First-principles data

## low quartz (silica), F-F pair (FO–FO), charge +1, spin 1/2, about C1 symmetry, nucleus: O with 2 Si at 1.59 to 1.63 Å, 1.59 Å from the atom with the most spin, the higher in isotropic coupling's size of 2 such
PBEsol on HSE06 geometries results
remark: this charge is never the stable one
Fermi contact hyperfine coupling a$_{iso}$ of ¹⁷O: -45.0 MHz
anisotropic part b of the ¹⁷O hyperfine interaction (A∥ = a$_{iso}$ + 2b): -13.9 MHz
¹⁷O NQCC: -4.72 MHz
atomic spin population (Voronoi partitioning): 0.088 electrons

## m-hafnium oxide, N-N pair (NO–NO), charge +3, spin 1/2, on the O site with 3 Hf at a mean 2.08 Å and the O site with 3 Hf at a mean 2.08 Å, about C1 symmetry, nucleus: O with 4 Hf at 2.14 to 2.24 Å, 2.6 Å from the atom with the most spin
PBEsol on HSE06 geometries results
Fermi contact hyperfine coupling a$_{iso}$ of ¹⁷O: -2.65 MHz
anisotropic part b of the ¹⁷O hyperfine interaction (A∥ = a$_{iso}$ + 2b): -1.58 MHz
¹⁷O NQCC: -0.86 MHz
atomic spin population (Voronoi partitioning): 0.012 electrons